Computed values

* splitting of CH2CNC* into co-products CH2C* and CN* on the (0001) face of ruthenium: RPBE//rev-vdW-DF2 (remark: not checked against measurements) reaction energy at infinite separation of the adsorbed species -0.82 eV
* clean Mo(110) surface, reaction PhCOOH → C7H5O2* + H* (by O-H scission; PhCOOH = benzoic acid), 1.12 nm² cell: optB88-vdW//r2SCAN+rVV10 (remark: not checked against measurements) ΔE_rxn (separated reactants → adsorbed products) -4.42 eV